DFT results

Br1 O4 Y3 in Cmcm, antisite Br on the O sublattice (BrO), 4c position, (x, y, z) = (0, 0.57, 0.25), growth chemical potentials minimizing the defect's E_form by r²SCAN with HSE06 band edges (remark: further charges may be stable) => formation energy (charge +1, Fermi level at VBM) -2.94 eV, formation energy (charge 0, Fermi level at VBM) 1.88 eV, formation energy (charge -1, Fermi level at VBM) 7.20 eV
scheelite-type YTaO4, H interstitial defect (H_i), under the most favorable growth conditions for the defect by r²SCAN with HSE06 band edges => formation energy (charge +1, Fermi level at VBM) -1.75 eV, formation energy (charge -1, Fermi level at VBM) 6.30 eV
Ga3 O7 V1 in R3m, missing O atom (Va_O), Wyckoff site 9b, x = 0.2, y = 0.8, z = 0.77, growth conditions minimizing the defect formation energy by r²SCAN with HSE06 band edges (remark: further charges may be stable; The perfect crystal gains by a distortion that a defect or a carrier set off in another calculation, so it is probably unstable at 0 K, and these numbers are for the undistorted form) => formation energy (charge +2, Fermi level at VBM) -4.41 eV, formation energy (charge +1, Fermi level at VBM) -1.05 eV, formation energy (charge 0, Fermi level at VBM) 3.10 eV
δ-GeS2, interstitial Ge (Ge_i), under the most favorable growth conditions for the defect by r²SCAN+rVV10 with HSE06 band edges (remark: further charges may be stable) => formation energy (charge +4, Fermi level at VBM) -0.47 eV, formation energy (charge +3, Fermi level at VBM) -0.65 eV, formation energy (charge +2, Fermi level at VBM) -1.12 eV, formation energy (charge +1, Fermi level at VBM) 0.80 eV, formation energy (charge 0, Fermi level at VBM) 1.88 eV